At the r²SCAN shifted to the HSE06 gap level, hexagonal O9 Si3 Ta1 Tl1 (#188) shows a n(0) of 1.77, an electronic part of the relative permittivity (ε_el) of 3.12, a refractive index n (λ = 589 nm) of 1.80, a static electronic birefringence of 0.003, a birefringence Δn at 589 nm of 0.004 and a constringence of 38. At the r²SCAN shifted to the HSE06 gap level, hexagonal Ba1 O1 Se1 Zn1 (#186) shows a n(0) of 2.19, an electronic part of the relative permittivity (ε_el) of 4.81, a refractive index n (λ = 589 nm) of 2.30, a static electronic birefringence of 0.201, a birefringence Δn at 589 nm of 0.266 and a constringence of 13.